- the gas-phase dissociative electron attachment e⁻ + AlBr2 → AlBr⁻ + Br: r²SCAN-D4//ωB97X-D3(BJ) (remark: not checked against measurements) thermochemical threshold at 0 K 2.27 eV
- dissociative electron attachment to gas-phase RuFCl2 yielding F⁻ and RuCl2: B2GP-PLYP-D3(BJ)//ωB97X-D3(BJ) (remark: not checked against measurements; an electronic state is unsure) thermochemical threshold at 0 K -0.12 eV
- gas-phase dissociative ionization e⁻ + Si2H5(NiPr2) → SiH3SiH2NCH(CH3)2 + iPr⁺ + 2 e⁻, parent molecule: (diisopropylamino)disilane: B2GP-PLYP-D3(BJ)//ωB97X-D3(BJ) (remark: not checked against measurements) thermochemical threshold at 0 K 10.71 eV
- the gas-phase dissociative ionization e⁻ + Ru(CO)(CNMe) → Ru(CO)⁺ + CNMe + 2 e⁻, CNMe: methyl isocyanide: CCSD(T)//ωB97X-D3(BJ) (remark: not checked against measurements; some of this molecule's thresholds have a large triples correction; a ground state's spin is unsure) thermochemical threshold at 0 K 9.51 eV
- ionizing electron–Ru(CO) collision yielding CO⁺ + Ru + 2e in the gas phase: CCSD(T)//ωB97X-D3(BJ) (remark: not checked against measurements; an atom's spin-orbit lowering may be too small) thermochemical threshold at 0 K 15.92 eV
- dissociative electron attachment to gas-phase AlH3(AsH3) yielding AlH2(AsH3)⁻ + H: ωB97M-V//ωB97X-D3(BJ) (remark: not checked against measurements) thermochemical threshold at 0 K 2.67 eV
- the gas-phase dissociative ionization e⁻ + HfBr(NMe2)2 → Hf(NMe2)2⁺ + Br + 2 e⁻: ωB97M-V//ωB97X-D3(BJ) (remark: not checked against measurements) thermochemical threshold at 0 K 10.26 eV
- gas-phase ion-pair formation e⁻ + AlMe(tBu) → AlMe⁺ + tBu⁻ + e⁻: PBE0-D3(BJ)//ωB97X-D3(BJ) (remark: not checked against measurements) thermochemical threshold at 0 K 9.24 eV